Computed values

BaBi2Sb (P4/mmm), wavelength: 633, thickness: 10 / PBEsol, for the best-conducting or the mean polarisation / energy of the lowest plasmon for the best-conducting or the mean polarisation: 10.76 eV
Mg2PtSi (P63/mmc) / r2SCAN, for the best-conducting or the mean polarisation (remark: above a zero of ε1 at 1.28 eV that is too damped to count) / energy of the lowest plasmon for the best-conducting or the mean polarisation: 16.41 eV
BaMg2Si2 (I4/mmm) / r2SCAN, for the best-conducting or the mean polarisation / energy of the lowest plasmon for the best-conducting or the mean polarisation: 12.21 eV
ZrICl (P2/m) / r2SCAN+rVV10, for the best-conducting or the mean polarisation / energy of the lowest plasmon for the best-conducting or the mean polarisation: 2.83 eV
Cu₂Tl₃Se₃ (P4mm, no. 99), wavelength: 633, thickness: 10 / r2SCAN, for the best-conducting or the mean polarisation / energy of the lowest plasmon for the best-conducting or the mean polarisation: 0.97 eV
PtTeI (Pmmn) / r2SCAN+rVV10, for the best-conducting or the mean polarisation / energy of the lowest plasmon for the best-conducting or the mean polarisation: 18.10 eV
ZrSiTe (zirconium silicon telluride) (P4/nmm, no. 129), wavelength: 633, thickness: 10 / PBE, for the best-conducting or the mean polarisation / energy of the lowest plasmon for the best-conducting or the mean polarisation: 16.98 eV
Sc2TiIrPt2 (P4mm), wavelength: 633, thickness: 10 / PBEsol, for the best-conducting or the mean polarisation (remark: above a zero of ε1 at 2.09 eV that is too damped to count) / energy of the lowest plasmon for the best-conducting or the mean polarisation: 12.60 eV